Computed values

compound	system	functional	remark	result
a-InGaZnO (In:Ga:Zn = 2:1:2)	O atom (bonded to 2 In, 1 Ga and 1 Zn; to 1 In, 1 Ga and 1 Zn without the defect; 2.69 Å from the defect) at an O vacancy holding two H (charge 0; as two H on metals; the missing O was bonded to 1 In, 1 Ga and 2 Zn; nearest metals Zn at 2.0 Å, Zn at 2.0 Å, Ga at 2.5 Å, In at 2.8 Å and Zn at 3.1 Å)	HSE06 on r²SCAN geometries	such values missed their lab check; a learned potential made the glass; includes a lasting rearrangement of the glass	quadrupole coupling C_Q of ¹⁷O -3.73 MHz
splitting of Rh(CO)2* into co-products Rh(CO)* and CO* on the (111) face of rhodium	-	harmonic transition-state theory on r²SCAN+rVV10//rev-vdW-DF2	the same calculation in rev-vdW-DF2 missed its lab check on barriers; the slab's lower magnetic state isn't used	log10 of the forward rate constant in s⁻¹ (200 °C) 9.4; log10 of the forward rate constant in s⁻¹ (300 °C) 10.1; log10 of the forward rate constant in s⁻¹ (400 °C) 10.5; log10 of the backward rate constant in s⁻¹ (300 °C, per site at unit coverages) 11.6